Computed values

1. tetragonal WMo2Ni2 (#107), -1.6% [001] uniaxial strain: PBEsol cell volume per atom 13 A^3/atom
2. orthorhombic Rb2Ag2ZrSe4 (#21): LDA (remark: doubtful) directionally averaged hole effective mass (harmonic mean) 1.032 m₀